Calculated properties

According to r2SCAN+rVV10, MnFeTe₄ (space group P2/m, No. 10) has a plasma frequency of 4.12 eV, a rms Fermi velocity of 6.00 ×10⁵ m/s, a resistivity times mean free path of 19.0 ×10⁻¹⁶ Ω m², a lowest plasma frequency of 4.01 eV, a highest plasma frequency of 4.24 eV and a resistivity times mean free path along best axis of 18.3 ×10⁻¹⁶ Ω m².

At the r2SCAN level, CoIr3 (space group P4/mmm) shows a colour CIELAB (L*) of 89, a colour CIELAB (a*) of 0.00, a colour CIELAB (b*) of 1 and a colour CIELAB (C*) of 1.

At the r2SCAN level, Sc₅Rh₆In (space group Immm, No. 71) shows a mean Bader basin volume (Sc) of 10.0 Å³, a mean Bader basin volume (Rh) of 21.8 Å³ and a mean Bader basin volume (In) of 16.5 Å³.

According to r2SCAN+rVV10, palladium(II) nitrate (space group P2₁/c, No. 14) has a bulk modulus of 33 GPa.

At the r2SCAN+rVV10 level, Ba₂SrPd₄Bi₃ (space group P4̄m2, No. 115) shows a field gradient Vzz (Ba) of -4.07 ×10²¹ V/m², a field gradient's asymmetry (Ba) of 0.88, a quadrupole coupling size (Ba) of 23.2 MHz, a highest NQR line (Ba) of 13.0 MHz, a field gradient Vzz (Sr) of 9.36 ×10²¹ V/m² and a field gradient's asymmetry (Sr) of 0.00.

At the r2SCAN+rVV10 shifted to the HSE06 gap level, BaAg₂SiTe₂S₂ (space group C2, No. 5) shows a calculated onset above band gap of 0.87 eV, an onset of direct absorption at 10 per μm of 2.96 eV, a direct absorption at 589 nm of 0.27 per μm and an efficiency of an ideal solar cell 0.5 μm thick by direct absorption of 11.2 %.

According to r2SCAN + spin-orbit coupling, Ca₂LaPaN₄ (space group P2/m, No. 10) has a valence spin splitting of 0.00 meV, a valence spin splitting coefficient α of 0.00 eV Å, a conduction spin splitting of 0.00 meV and a conduction spin splitting coefficient α of 0.00 eV Å.

According to r2SCAN, HfZr7 (space group Immm) has a mean Bader basin volume (Hf) of 23.0 Å³ and a mean Bader basin volume (Zr) of 23.1 Å³.